1. cubic Al14Mg13(310) (space group Im-3m), Mg-terminated, with Mg2Al2 beneath: r²SCAN displacement of surface magnesium atoms away from the middle of the slab -0.08 Å
2. tetragonal MgCu2GeTe4(101) (space group I-42m), terminated by half a plane of Mg, with Te beneath: r2SCAN+rVV10 displacement of surface magnesium atoms away from the middle of the slab -2.33 Å
3. NASICON-type calcium zirconium phosphate(0001), Zr-terminated, with 3 O beneath: r²SCAN displacement of surface zirconium atoms away from the middle of the slab -0.67 Å
4. tetragonal RuMnV2(102) (space group P4/mmm), RuMnV2-terminated, with RuMnV2 beneath: r²SCAN displacement of surface vanadium atoms away from the middle of the slab 0.02 Å, displacement of surface manganese atoms away from the middle of the slab 0.02 Å, displacement of surface ruthenium atoms away from the middle of the slab -0.15 Å
5. Ge2Sb2Te5 (space group Cm), (010) surface, ending in Ge2Sb2Te5 over Ge2Sb2Te5: r2SCAN+rVV10 displacement of surface germanium atoms away from the middle of the slab -0.27 Å, displacement of surface antimony atoms away from the middle of the slab -0.13 Å
6. triclinic BiAg2S3(212) (space group P-1), BiAg2S3-terminated, with BiAg2S3 beneath: r²SCAN displacement of surface silver atoms away from the middle of the slab -0.07 Å, displacement of surface bismuth atoms away from the middle of the slab -0.11 Å
7. ScAu3 (space group Pmmn), (001) surface, ending in 2 Au over ScAu: r²SCAN displacement of surface gold atoms away from the middle of the slab -0.10 Å
8. LaMgPt (space group P-62m), (10-10) surface, ending in La over Pt: r²SCAN displacement of surface lanthanum atoms away from the middle of the slab -0.13 Å
9. triclinic C18H12Lu2O14(110) (space group P-1), terminated by half a plane of H2O2, with H, half a plane of H2O2 and 2 C beneath: r2SCAN+rVV10 displacement of surface oxygen atoms away from the middle of the slab 0.05 Å, displacement of surface hydrogen atoms away from the middle of the slab -0.13 Å
10. orthorhombic Mn3Co2O8(100) (space group Pmn2_1), O-terminated, with O (out of MnO), Mn (out of MnO) and Co2MnO4 beneath: r2SCAN+U displacement of surface oxygen atoms away from the middle of the slab -0.10 Å
11. tetragonal Ru2HfY(100) (space group P4/mmm), terminated by half a plane of YHf, with 2 Ru beneath: r²SCAN displacement of surface yttrium atoms away from the middle of the slab -0.07 Å, displacement of surface hafnium atoms away from the middle of the slab -0.28 Å
12. tetragonal AgBSe2(102) (space group I-42d), Se-terminated, with Ag2B2Se2 beneath: r²SCAN displacement of surface selenium atoms away from the middle of the slab 0.25 Å
13. Sr3Ru2O9 (space group P-1), (110) surface, ending in O over Sr2O4, O and 2 O: r²SCAN displacement of surface oxygen atoms away from the middle of the slab -0.48 Å
14. rhombohedral MnZrB2O6(0001) (space group R-3), terminated by half a plane of Mn, with BO3 beneath: r2SCAN+U displacement of surface manganese atoms away from the middle of the slab -0.67 Å
15. tetragonal Co2TmB2C(101) (space group I4/mmm), terminated by half a plane of Tm, with Co beneath: r²SCAN displacement of surface thulium atoms away from the middle of the slab -0.23 Å
16. tetragonal NbBa2O4(101) (space group I4/mmm), terminated by half a plane of O, with Ba beneath: r²SCAN displacement of surface oxygen atoms away from the middle of the slab -0.20 Å